Calculations on tetragonal ordered BeSe$_{0.5}$Te$_{0.5}$ (space group I$\bar{4}$2d) with LDA yield a cell volume per atom of 18.8 Å³ per atom.

With GGA-PBEsol, we obtain for trigonal ZrTi$_{2}$Sr$_{3}$O$_{9}$ (space group P$\bar{3}$m1) a c$_{13}$ of 113.2 GPa, a c$_{33}$ of 291.2 GPa, a c$_{44}$ of 115.6 GPa, a Poisson's ratio (Voigt–Reuss–Hill average) of 0.252, a longitudinal sound speed in the polycrystalline material of 7.747 km/s and a transverse acoustic velocity v$_{T}$ in polycrystalline form of 4.463 km/s.